(001)-oriented ThIrTe surface (space group P4/nmm); r2SCAN+rVV10; E_vac − EF 5.67 eV
(110)-oriented AcTe surface (space group Pm-3m); GGA-PBE; E_vac − EF 2.43 eV
(111)-oriented actinium surface (space group Fm-3m); r²SCAN; E_vac − EF 2.99 eV
(101)-oriented Ir2Be surface (space group I4/mmm); GGA-PBE; E_vac − EF 4.82 eV
LiPt (space group P-6m2), (0001) surface; r²SCAN; E_vac − EF 2.63 eV
La3InB (space group Pm-3m), (110) surface; GGA-PBE; E_vac − EF 2.34 eV
(001)-oriented CsNi2Si2 surface (space group I4/mmm), spin-unpolarized; GGA-PBE; E_vac − EF 1.23 eV
W3B (space group Cmcm), (111) surface; r²SCAN; E_vac − EF 4.95 eV